crystal	case	method	remark	result
Sb_2 cluster on an h-BN monolayer	most stable isomer lying flat on the surface	r2SCAN+rVV10	-	minimum Sb–Sb distance within the cluster 2.48 Å; d_min(N_surf) 3.63 Å; Bader net charge on the supported cluster (positive = electron-deficient) 0.03 e; sum of the Hirshfeld spin moments of the cluster atoms 0.0 μB; adhesion energy of the cluster to the support, without cluster relaxation energy (positive = attractive) 0.32 eV
Sb_5 cluster on monolayer WSe2	most stable structure that is 3D or stands on the surface	r2SCAN+rVV10	-	minimum Sb–Sb distance within the cluster 2.81 Å; d_min(Se_surf) 3.58 Å; Bader net charge on the supported cluster (positive = electron-deficient) 0.11 e; sum of the Hirshfeld spin moments of the cluster atoms 0.9 μB; adhesion energy of the cluster to the support, without cluster relaxation energy (positive = attractive) 0.76 eV
adsorbed antimony cluster of 4 atoms on the clean Ti-terminated TiN(111) surface	most stable isomer lying flat on the surface	GGA-PBEsol	includes a change of the slab's own moment; the slab's magnetism may be an artefact	minimum Sb–Sb distance within the cluster 3.39 Å; d_min(Ti_surf) 2.78 Å; Bader net charge on the supported cluster (positive = electron-deficient) -3.00 e; sum of the Hirshfeld spin moments of the cluster atoms 0.0 μB; adhesion energy of the cluster to the support, without cluster relaxation energy (positive = attractive) 17.06 eV
6-atom Sb cluster adsorbed on Si(111) whose top Si atoms each carry one CH3	most stable structure that is 3D or stands on the surface	r2SCAN+rVV10	-	minimum Sb–Sb distance within the cluster 2.85 Å; d_min(H_surf) 3.16 Å; Bader net charge on the supported cluster (positive = electron-deficient) 0.04 e; sum of the Hirshfeld spin moments of the cluster atoms 0.0 μB; adhesion energy of the cluster to the support, without cluster relaxation energy (positive = attractive) 0.61 eV
Sb_5 on clean monoclinic HfO2(-111)	most stable structure that is 3D or stands on the surface	r2SCAN+rVV10	-	minimum Sb–Sb distance within the cluster 2.79 Å; d_min(O_surf) 2.05 Å; Bader net charge on the supported cluster (positive = electron-deficient) 0.17 e; sum of the Hirshfeld spin moments of the cluster atoms 0.8 μB; adhesion energy of the cluster to the support, without cluster relaxation energy (positive = attractive) 2.08 eV
Sb_6 cluster on monolayer WS2	most stable isomer lying flat on the surface	r2SCAN+rVV10	the flat form isn't level	minimum Sb–Sb distance within the cluster 2.66 Å; d_min(S_surf) 3.40 Å; Bader net charge on the supported cluster (positive = electron-deficient) 0.18 e; sum of the Hirshfeld spin moments of the cluster atoms 0.0 μB; adhesion energy of the cluster to the support, without cluster relaxation energy (positive = attractive) 1.02 eV
cluster of 6 Sb atoms on graphene	most stable isomer lying flat on the surface	r2SCAN+rVV10	the flat form isn't level	minimum Sb–Sb distance within the cluster 2.66 Å; d_min(C_surf) 3.59 Å; Bader net charge on the supported cluster (positive = electron-deficient) 0.06 e; sum of the Hirshfeld spin moments of the cluster atoms 0.0 μB; adhesion energy of the cluster to the support, without cluster relaxation energy (positive = attractive) 0.84 eV
a 3-atom Sb cluster on Cu(111)	lowest flat-lying form	r2SCAN+rVV10	-	minimum Sb–Sb distance within the cluster 2.96 Å; d_min(Cu_surf) 2.56 Å; Bader net charge on the supported cluster (positive = electron-deficient) 0.24 e; sum of the Hirshfeld spin moments of the cluster atoms 0.0 μB; adhesion energy of the cluster to the support, without cluster relaxation energy (positive = attractive) 5.94 eV